Calculated properties

compound	symmetry	system	method	remark	result
ZnInGaO4	R3m	Nb on In's site, ordered model, charge +2, no free-carrier scattering, averaged over directions	r2SCAN + T-matrix and Boltzmann transport	this method missed its lab check on dopants that give free carriers; the defect's scattering is probably a little low; the change in the bonds probably reaches beyond the atoms calculated; the real, disordered material conducts heat much less well	κ_lat(300 K) at a defect concentration of 1×10¹⁷ cm⁻³ 24.8 W m⁻¹ K⁻¹; phonon thermal conductivity at 300 K and a defect density of 1 × 10¹⁸ cm⁻³ 24.7 W m⁻¹ K⁻¹; 300 K lattice thermal conductivity at a defect density of 1E19 cm-3 24.0 W m⁻¹ K⁻¹; lattice heat conductivity for 1 × 10²⁰ defects per cubic centimetre at 300 K 20.4 W m⁻¹ K⁻¹; lattice thermal conductivity (LTC) with 1 × 10^21 defects/cm^3 at T = 300 K 12.7 W m⁻¹ K⁻¹
3C-SiC	F-43m	Co on C's site, charge +1, Co relaxed off the site, like an interstitial beside a vacancy, no free-carrier scattering, 1e20 defects/cm³	PBEsol (partly with r2SCAN force constants) + T-matrix and Boltzmann transport	the same calculation in r2SCAN missed its lab check on dopants that give free carriers; the defect's scattering is probably a little low; may not be converged in the phonon mesh; from a small supercell, whose images affect the defect strongly; rough, as a distortion around the defect is nearly unstable	lattice thermal conductivity at 300 K with defect scattering from force-constant changes only 153 W m⁻¹ K⁻¹
zinc-blende aluminum antimonide	-	Te incorporated on the Sb sublattice, defect charge +1, concentration 1e20 cm⁻³, carrier-phonon scattering not included	PBEsol (partly with r2SCAN force constants) + T-matrix and Boltzmann transport	the same calculation in r2SCAN missed its lab check on dopants that give free carriers; the defect's scattering is probably a little low	lattice contribution to thermal conductivity at 300 K including boundary scattering with Lb = 20 nm 4.65 W m⁻¹ K⁻¹; lattice contribution to thermal conductivity at 300 K including boundary scattering with Lb = 100 nm 11.2 W m⁻¹ K⁻¹; lattice contribution to thermal conductivity at 300 K including boundary scattering with Lb = 1000 nm 23.5 W m⁻¹ K⁻¹
diamond cubic silicon	-	Te on a lattice site, defects of charge +2, ignoring scattering from mobile carriers	PBEsol (partly with r2SCAN force constants) + T-matrix and Boltzmann transport	the same calculation in r2SCAN missed its lab check on dopants that give free carriers; rough, as it's largely extrapolated to long waves	lattice thermal conductivity (LTC) with 1 × 10^21 defects/cm^3 at T = 300 K 20.6 W m⁻¹ K⁻¹
wurtzite GaN	P63mc	K on Ga's site, charge -2, no free-carrier scattering, averaged over directions	PBEsol (partly with r2SCAN force constants) + T-matrix and Boltzmann transport	the same calculation in r2SCAN missed its lab check on dopants that give free carriers; the defect's scattering is probably a little low	κ_lat(300 K) at a defect concentration of 1×10¹⁷ cm⁻³ 224 W m⁻¹ K⁻¹; phonon thermal conductivity at 300 K and a defect density of 1 × 10¹⁸ cm⁻³ 218 W m⁻¹ K⁻¹; 300 K lattice thermal conductivity at a defect density of 1E19 cm-3 181 W m⁻¹ K⁻¹; lattice heat conductivity for 1 × 10²⁰ defects per cubic centimetre at 300 K 91.1 W m⁻¹ K⁻¹; lattice thermal conductivity (LTC) with 1 × 10^21 defects/cm^3 at T = 300 K 29.1 W m⁻¹ K⁻¹
C (carbon)	Fd-3m, no. 227	Cl interstitial, defects of charge +1, ignoring scattering from mobile carriers	r2SCAN + T-matrix and Boltzmann transport	this method missed its lab check on dopants that give free carriers; rough, as it's largely extrapolated to long waves	lattice thermal conductivity (LTC) with 1 × 10^21 defects/cm^3 at T = 300 K 140 W m⁻¹ K⁻¹
alpha-alumina	-	Co incorporated on the Al sublattice, charge state -1, 3 unpaired electrons, free-carrier scattering neglected, defect concentration 1 × 10²⁰ cm⁻³	PBEsol (partly with r2SCAN force constants) + T-matrix and Boltzmann transport	the same calculation in r2SCAN missed its lab check on dopants that give free carriers; the defect's scattering is probably a little low; leaves out scattering by the defect's spin or reorientation	lattice thermal conductivity perpendicular to the c axis at 300 K 30.2 W m⁻¹ K⁻¹; c-axis lattice thermal conductivity κL at 300 K 30.1 W m⁻¹ K⁻¹
monoclinic hafnium oxide	-	Sn incorporated on the Hf sublattice, neutral defects, 1 × 10²⁰ cm⁻³, directionally averaged	PBEsol (partly with r2SCAN force constants) + T-matrix and Boltzmann transport	the same calculation in r2SCAN missed its lab check; the host's anharmonic force constants fit less well than usual	lattice contribution to thermal conductivity at 300 K including boundary scattering with Lb = 20 nm 5.19 W m⁻¹ K⁻¹; lattice contribution to thermal conductivity at 300 K including boundary scattering with Lb = 100 nm 8.11 W m⁻¹ K⁻¹; lattice contribution to thermal conductivity at 300 K including boundary scattering with Lb = 1000 nm 11.2 W m⁻¹ K⁻¹
bixbyite indium oxide	-	B interstitial, defects of charge +3, ignoring scattering from mobile carriers	HSE06 (partly with r2SCAN force constants) + T-matrix and Boltzmann transport	the same calculation in r2SCAN missed its lab check on dopants that give free carriers; the defect's scattering is probably a little low; rough, as it's largely extrapolated to long waves	lattice thermal conductivity (LTC) with 1 × 10^21 defects/cm^3 at T = 300 K 4.99 W m⁻¹ K⁻¹
diamond-cubic germanium	Fd-3m, no. 227	P interstitial, defect charge +1, concentration 1e20 cm⁻³, carrier-phonon scattering not included	HSE06 (partly with r2SCAN force constants) + T-matrix and Boltzmann transport	the same calculation in r2SCAN missed its lab check on dopants that give free carriers; from a small supercell, whose images affect the defect strongly	lattice contribution to thermal conductivity at 300 K including boundary scattering with Lb = 20 nm 6.39 W m⁻¹ K⁻¹; lattice contribution to thermal conductivity at 300 K including boundary scattering with Lb = 100 nm 10.9 W m⁻¹ K⁻¹; lattice contribution to thermal conductivity at 300 K including boundary scattering with Lb = 1000 nm 14.5 W m⁻¹ K⁻¹
zinc-blende InP	F-43m	Cd on In's site, charge -1, no free-carrier scattering, 1e20 defects/cm³	r2SCAN + T-matrix and Boltzmann transport	this method missed its lab check on dopants that give free carriers	lattice thermal conductivity at 300 K with defect scattering from the mass difference only 64.1 W m⁻¹ K⁻¹
periclase (magnesium oxide)	-	H interstitial, defect charge +1, concentration 1e20 cm⁻³, carrier-phonon scattering not included	r2SCAN + T-matrix and Boltzmann transport	this method missed its lab check on dopants that give free carriers; the defect's scattering is probably a little low	LTC at 300 K with the defect modelled as massless and altering only the interatomic force constants 42.9 W m⁻¹ K⁻¹
zinc-blende AlAs	F-43m	Ga on Al's site, neutral, 1e20 defects/cm³	r2SCAN + T-matrix and Boltzmann transport	this method missed its lab check	lattice thermal conductivity at 300 K with defect scattering from the mass difference only 63.1 W m⁻¹ K⁻¹; lattice thermal conductivity at 300 K with defect scattering from force-constant changes only 97.7 W m⁻¹ K⁻¹
β-gallium oxide	C2/m, no. 12	Sc incorporated on the Ga sublattice, 1 × 10²⁰ charge-neutral defects per cm³ on octahedral gallium sites, mean over crystal directions	PBEsol (partly with r2SCAN force constants) + T-matrix and Boltzmann transport	the same calculation in r2SCAN missed its lab check	lattice contribution to thermal conductivity at 300 K including boundary scattering with Lb = 20 nm 5.67 W m⁻¹ K⁻¹; lattice contribution to thermal conductivity at 300 K including boundary scattering with Lb = 100 nm 9.21 W m⁻¹ K⁻¹; lattice contribution to thermal conductivity at 300 K including boundary scattering with Lb = 1000 nm 13.8 W m⁻¹ K⁻¹
wurtzite AlN	P63mc	W on Al's site, charge +3, no free-carrier scattering, averaged over directions	PBEsol (partly with r2SCAN force constants) + T-matrix and Boltzmann transport	the same calculation in r2SCAN missed its lab check on dopants that give free carriers; the defect's scattering is probably a little low; rough, as it's largely extrapolated to long waves	lattice thermal conductivity (LTC) with 1 × 10^21 defects/cm^3 at T = 300 K 20.5 W m⁻¹ K⁻¹
zinc-blende boron phosphide	-	As interstitial, defect charge -1, concentration 1e20 cm⁻³, carrier-phonon scattering not included	r2SCAN + T-matrix and Boltzmann transport	this method missed its lab check on dopants that give free carriers	lattice contribution to thermal conductivity at 300 K including boundary scattering with Lb = 20 nm 24.0 W m⁻¹ K⁻¹; lattice contribution to thermal conductivity at 300 K including boundary scattering with Lb = 100 nm 46.8 W m⁻¹ K⁻¹; lattice contribution to thermal conductivity at 300 K including boundary scattering with Lb = 1000 nm 70.8 W m⁻¹ K⁻¹
cubic gallium arsenide	-	B incorporated on the As sublattice, defect charge -2, concentration 1e20 cm⁻³, carrier-phonon scattering not included	HSE06 (partly with r2SCAN force constants) + T-matrix and Boltzmann transport	the same calculation in r2SCAN missed its lab check on dopants that give free carriers	lattice thermal conductivity at 300 K with defect scattering from the mass difference only 38.8 W m⁻¹ K⁻¹
cubic gallium phosphide	-	F interstitial, defects of charge -1, ignoring scattering from mobile carriers	HSE06 (partly with r2SCAN force constants) + T-matrix and Boltzmann transport	the same calculation in r2SCAN missed its lab check on dopants that give free carriers; the defect's scattering is probably a little low	κ_lat(300 K) at a defect concentration of 1×10¹⁷ cm⁻³ 113 W m⁻¹ K⁻¹; phonon thermal conductivity at 300 K and a defect density of 1 × 10¹⁸ cm⁻³ 109 W m⁻¹ K⁻¹; 300 K lattice thermal conductivity at a defect density of 1E19 cm-3 88.8 W m⁻¹ K⁻¹; lattice heat conductivity for 1 × 10²⁰ defects per cubic centimetre at 300 K 50.4 W m⁻¹ K⁻¹; lattice thermal conductivity (LTC) with 1 × 10^21 defects/cm^3 at T = 300 K 22.4 W m⁻¹ K⁻¹
wurtzite beryllium oxide	-	Ga incorporated on the Be sublattice, defect charge +1, concentration 1e20 cm⁻³, carrier-phonon scattering not included	r2SCAN + T-matrix and Boltzmann transport	this method missed its lab check on dopants that give free carriers; the defect's scattering is probably a little low	lattice thermal conductivity perpendicular to the c axis at 300 K 170 W m⁻¹ K⁻¹; c-axis lattice thermal conductivity κL at 300 K 176 W m⁻¹ K⁻¹
BN (boron nitride)	F-43m, no. 216	Ti incorporated on the B sublattice, defect charge +1, concentration 1e20 cm⁻³, carrier-phonon scattering not included	PBEsol (partly with r2SCAN force constants) + T-matrix and Boltzmann transport	the same calculation in r2SCAN missed its lab check on dopants that give free carriers; from a small supercell, whose images affect the defect strongly	lattice thermal conductivity at 300 K with defect scattering from the mass difference only 412 W m⁻¹ K⁻¹
zincite (zinc oxide)	-	P incorporated on the O sublattice, charge-neutral paramagnetic centers with 1 unpaired electron, N_def = 1×10^20 cm^-3	HSE06 (partly with r2SCAN force constants) + T-matrix and Boltzmann transport	the same calculation in r2SCAN missed its lab check; leaves out scattering by the defect's spin or reorientation; the change in the bonds probably reaches beyond the atoms calculated	lattice thermal conductivity perpendicular to the c axis at 300 K 28.2 W m⁻¹ K⁻¹; c-axis lattice thermal conductivity κL at 300 K 31.7 W m⁻¹ K⁻¹